Computed values

Crystal	Space group	Theory	Energy of formation [eV/atom]
ordered PbSe0.5S0.5	#123	AM05	-0.50